Calculated properties

GGA-PBE predicts that NbRbS2 (P63/mmc) has a calculated smallest valence-to-conduction band separation at the same k-point of 1.21 eV.
PBE+U gives CrVO4 (chromium vanadate) (P-421m) a calculated smallest valence-to-conduction band separation at the same k-point of 0.75 eV.
HSE gives MgLi2O2 (P21/c) a calculated smallest valence-to-conduction band separation at the same k-point of 5.80 eV.
r²SCAN predicts that OsKCs2O6 (Imm2) has a calculated smallest valence-to-conduction band separation at the same k-point of 1.59 eV.
r2SCAN+U gives NiBaO2 (Ima2) a calculated smallest valence-to-conduction band separation at the same k-point of 0.97 eV.
r2SCAN0 predicts that Be2CsF5 (P4132) has a calculated smallest valence-to-conduction band separation at the same k-point of 10.85 eV, a crystallographic density D_x of 3.36 g/cm³ and an energy relative to competing phases of -15 meV per atom.
HSE gives BiAgK2 (Cmcm) a calculated smallest valence-to-conduction band separation at the same k-point of 1.65 eV.
r²SCAN gives ReP2O7 (Pnnm) a calculated smallest valence-to-conduction band separation at the same k-point of 1.96 eV.